First-principles data

formula & symmetry & system & method & remark & result \\
\hline
Sc3Fe4Ge2Si2 & Immm, orthorhombic & neutral Sc-on-Ge antisite defect (ScGe), supercell of 33 atoms & r2SCAN & not the ground state & D(E) averaged from about 0.4 eV below to about 0.4 eV above E_F 0.627 states/eV per atom; spin polarization near the Fermi level -28.61 %; total spin moment m_s of the cell 22.96 Bohr magnetons; largest local spin magnetic moment μ_spin 2.450 Bohr magnetons \\
beta1-Cu3Al & Fm-3m & Rh substituting for Cu (next to 8 Cu), 1 in 24 & r2SCAN & - & D(E) averaged from about 0.4 eV below to about 0.4 eV above E_F 0.255 states/eV per atom \\
NbMoSn2S8 & Pmm2 & Ga substituting for Sn (site 2 of 2), 1 in 4 & optB88-vdW & - & D(E) averaged from about 0.4 eV below to about 0.4 eV above E_F 0.570 states/eV per atom \\
MgScAu4Zn2 & R-3m, rhombohedral & neutral Au-on-Zn antisite defect (AuZn), supercell of 32 atoms & r2SCAN & - & D(E) averaged from about 0.4 eV below to about 0.4 eV above E_F 0.322 states/eV per atom \\
Sr3YPt8 & Cm, monoclinic & neutral Sr vacancy (VSr) (next to 12 Pt and 4 Sr), supercell of 36 atoms & r2SCAN & - & D(E) averaged from about 0.4 eV below to about 0.4 eV above E_F 0.562 states/eV per atom \\
Ca5GaGe2 & I4/mcm & neutral Ge-on-Ga antisite, 32-atom cell & PBEsol & doubtful: the average over energy may be far from the value at the Fermi level itself, and can even change the other way & D(E) averaged from about 0.4 eV below to about 0.4 eV above E_F 0.602 states/eV per atom \\
ZnVAlO4 & Imma & Ti substituting for V, 1 in 4 & r²SCAN+rVV10 & - & D(E) averaged from about 0.4 eV below to about 0.4 eV above E_F 0.179 states/eV per atom; spin polarization near the Fermi level 98.59 %; total spin moment m_s of the cell 7 Bohr magnetons; largest local spin magnetic moment μ_spin 1.850 Bohr magnetons \\
RuCoNi2Al4 & P4/mmm, tetragonal & neutral Al vacancy (VAl), supercell of 32 atoms & PBEsol & - & D(E) averaged from about 0.4 eV below to about 0.4 eV above E_F 0.408 states/eV per atom; spin polarization near the Fermi level 4.00 %; total spin moment m_s of the cell 1.726 Bohr magnetons; largest local spin magnetic moment μ_spin 0.439 Bohr magnetons \\